Computed values

WGe₂ (space group #62)
functional: G0W0@r2SCAN
G0W0 electron lifetime at 2 eV: 14.9 fs
electron IMFP at 2 eV (G0W0): 4.7 nm
electron IMFP at 5 eV (G0W0): 1.3 nm
hot-hole lifetime at 2 eV (G0W0): 16.3 fs
G0W0 hole inelastic mean free path at 2 eV: 4.2 nm